a-InGaZnO4 (cooling rate 270 K/ps), Zn atom (neighbours O at 1.92, 1.97, 1.97 and 1.97 Å; nearest metal Zn at 2.98 Å), defect-free, quenched sample 2 by HSE06 ΔSCF on r²SCAN geometries (remark: not checked against measurements; a learned potential made the glass) => Zn 2p core-level binding energy shift relative to the Zn average in the defect-free film -0.49 eV
amorphous multicomponent oxide with In, Ga and Zn cations in a mole ratio of 4:1:1, Zn atom (neighbours O at 1.89, 1.99 and 2.11 Å; H at 1.66 Å; nearest metal Ga at 2.74 Å; 1.66 Å from the defect) at interstitial H (charge -1; as H on metal; nearest metals Zn at 1.7 Å, In at 2.1 Å, Ga at 2.2 Å, In at 3.2 Å and In at 3.7 Å) by r²SCAN ΔSCF (remark: not checked against measurements; a learned potential made the glass; usually not the lowest form at this charge; includes a lasting rearrangement of the glass; without the cell's charged background, about 0.2 eV higher per unit of positive charge) => Zn 2p core-level binding energy shift relative to the Zn average in the defect-free film 0.13 eV
amorphous In-Ga-Zn oxide (In:Ga:Zn = 2:1:2), Zn atom (neighbours O at 1.92, 1.95, 1.99 and 2.04 Å; nearest metal Zn at 2.92 Å), defect-free, quenched sample 2 by r²SCAN ΔSCF (remark: not checked against measurements; a learned potential made the glass) => Zn 2p core-level binding energy shift relative to the Zn average in the defect-free film -0.18 eV
amorphous multicomponent oxide with In, Ga and Zn cations in a mole ratio of 2:1:1, Zn atom (neighbours O at 1.87, 2.06, 2.20 and 2.20 Å; H at 1.90 Å; nearest metal Ga at 2.85 Å; 1.9 Å from the defect) at an O vacancy holding two H (charge 0; as two H on metals; the missing O was bonded to 2 In and 2 Zn; nearest metals Zn at 2.0 Å, In at 2.1 Å, In at 2.2 Å, Zn at 2.5 Å and Zn at 3.4 Å) by HSE06 ΔSCF on r²SCAN geometries (remark: not checked against measurements; a learned potential made the glass) => Zn 2p core-level binding energy shift relative to the Zn average in the defect-free film 0.55 eV
non-crystalline In-Zn oxide of metal composition In:Zn = 1:3, Zn atom (neighbours O at 1.94, 1.98, 1.99 and 2.08 Å; nearest metal Zn at 2.69 Å), defect-free, quenched sample 4 by HSE06 ΔSCF on r²SCAN geometries (remark: not checked against measurements; a learned potential made the glass) => Zn 2p core-level binding energy shift relative to the Zn average in the defect-free film -0.13 eV
amorphous multicomponent oxide with In, Ga and Zn cations in a mole ratio of 1:1:4, Zn atom (with a share of the trapped electrons; neighbours O at 2.04, 2.07 and 2.11 Å; nearest metal Zn at 2.67 Å; 1.57 Å from the defect) at an O vacancy holding one H (charge -1; as H on metal; the missing O was bonded to 1 Ga and 2 Zn; nearest metals Zn at 1.6 Å, Zn at 1.7 Å, Zn at 2.1 Å, Zn at 2.2 Å and Zn at 3.3 Å) by r²SCAN ΔSCF (remark: not checked against measurements; a learned potential made the glass; it may ionize in a larger cell; metals trap two of the electrons, and in HSE06 such forms are almost never as stable as charge +1; includes a lasting rearrangement of the glass; without the cell's charged background, about 0.2 eV higher per unit of positive charge) => Zn 2p core-level binding energy shift relative to the Zn average in the defect-free film -0.01 eV
amorphous multicomponent oxide with In, Ga and Zn cations in a mole ratio of 1:3:2, Zn atom (neighbours O at 2.01, 2.04, 2.10, 2.10 and 2.19 Å; nearest metal Zn at 3.01 Å), defect-free, quenched sample 5 by HSE06 ΔSCF on r²SCAN geometries (remark: not checked against measurements; a learned potential made the glass) => Zn 2p core-level binding energy shift relative to the Zn average in the defect-free film -0.08 eV
amorphous In-Ga-Zn oxide (In:Ga:Zn = 2:2:1), Zn atom (neighbours O at 1.92, 1.98, 2.01 and 2.49 Å; H at 1.68 Å; nearest metal Ga at 2.87 Å; 1.68 Å from the defect) at interstitial H (charge -1; as H on metal; nearest metals Zn at 1.7 Å, Ga at 1.7 Å, Ga at 3.1 Å, Ga at 3.4 Å and Zn at 3.5 Å) by r²SCAN ΔSCF (remark: not checked against measurements; a learned potential made the glass; usually not the lowest form at this charge; without the cell's charged background, about 0.2 eV higher per unit of positive charge) => Zn 2p core-level binding energy shift relative to the Zn average in the defect-free film -0.07 eV
non-crystalline In-Zn oxide of metal composition In:Zn = 1:1, Zn atom (neighbours O at 1.87, 1.96, 2.05 and 2.17 Å; nearest metal Zn at 2.96 Å), defect-free, quenched sample 4 by LAK ΔSCF on r²SCAN geometries (remark: not checked against measurements; a learned potential made the glass) => Zn 2p core-level binding energy shift relative to the Zn average in the defect-free film -0.14 eV
amorphous In-Zn oxide (In:Zn = 1:5), Zn atom (with a share of the trapped electrons; neighbours O at 1.95 and 2.00 Å; nearest metal Zn at 2.42 Å; 1.94 Å from the defect) at an O vacancy holding one H (charge -1; as H on metal; the missing O was bonded to 4 Zn; nearest metals Zn at 1.8 Å, Zn at 1.9 Å, Zn at 2.2 Å, Zn at 2.8 Å and Zn at 3.4 Å) by r²SCAN ΔSCF (remark: not checked against measurements; a learned potential made the glass; it may ionize in a larger cell; metals trap two of the electrons, and in HSE06 such forms are almost never as stable as charge +1; without the cell's charged background, about 0.2 eV higher per unit of positive charge) => Zn 2p core-level binding energy shift relative to the Zn average in the defect-free film 0.55 eV
amorphous multicomponent oxide with In, Ga and Zn cations in a mole ratio of 1:3:6, Zn atom (neighbours O at 1.94, 1.97 and 2.04 Å; H at 1.69 Å; nearest metal Zn at 2.92 Å; 1.69 Å from the defect) at interstitial H (charge -1; as H on metal; nearest metals Zn at 1.7 Å, Zn at 1.7 Å, Ga at 2.6 Å, Zn at 2.7 Å and Ga at 3.0 Å) by LAK ΔSCF on r²SCAN geometries (remark: not checked against measurements; a learned potential made the glass; usually not the lowest form at this charge; without the cell's charged background, about 0.2 eV higher per unit of positive charge) => Zn 2p core-level binding energy shift relative to the Zn average in the defect-free film -0.12 eV
amorphous multicomponent oxide with In, Ga and Zn cations in a mole ratio of 4:2:3, Zn atom (neighbours O at 1.95, 1.96, 2.04 and 2.17 Å; nearest metal Zn at 2.84 Å; 1.99 Å from the defect) at an O vacancy (charge +2; the missing O was bonded to 1 In, 1 Ga and 1 Zn; nearest metals Zn at 2.0 Å, Ga at 2.5 Å, In at 2.5 Å, Zn at 3.2 Å and Ga at 3.6 Å) by HSE06 ΔSCF on r²SCAN geometries (remark: not checked against measurements; a learned potential made the glass; without the cell's charged background, about 0.2 eV higher per unit of positive charge) => Zn 2p core-level binding energy shift relative to the Zn average in the defect-free film 1.15 eV
wurtzite ZnO in P63mc, Sb on Zn's site, charge +3, atom: Zn with 3 O at 1.90 Å, 5.4 Å from the defect by r²SCAN ΔSCF (remark: such values missed their lab check, which had only other elements) => Zn 2p XPS chemical shift relative to the defect-free host 1.66 eV, Zn 2p BE shift due to initial-state effects, relative to the perfect lattice 1.82 eV, final-state term of the Zn 2p CLS (referenced to the defect-free bulk) -0.16 eV
amorphous multicomponent oxide with In, Ga and Zn cations in a mole ratio of 3:1:2, Zn atom (neighbours O at 1.93, 1.99, 2.09 and 2.11 Å; nearest metal In at 3.00 Å), defect-free, quenched sample 7 by r²SCAN ΔSCF (remark: not checked against measurements; a learned potential made the glass) => Zn 2p core-level binding energy shift relative to the Zn average in the defect-free film -0.02 eV
amorphous In-Ga-Zn oxide (In:Ga:Zn = 2:1:3), Zn atom (with a share of the trapped electrons; neighbours O at 1.96, 2.01 and 2.07 Å; nearest metal In at 2.59 Å; 3.77 Å from the defect) at an O vacancy holding one H (charge -1; as H on metal; the missing O was bonded to 2 In and 2 Zn; nearest metals Zn at 1.9 Å, In at 1.9 Å, Zn at 2.3 Å, In at 2.6 Å and Zn at 3.7 Å) by HSE06 ΔSCF on r²SCAN geometries (remark: not checked against measurements; a learned potential made the glass; it may ionize in a larger cell; metals trap two of the electrons, and in HSE06 such forms are almost never as stable as charge +1; without the cell's charged background, about 0.2 eV higher per unit of positive charge) => Zn 2p core-level binding energy shift relative to the Zn average in the defect-free film 0.11 eV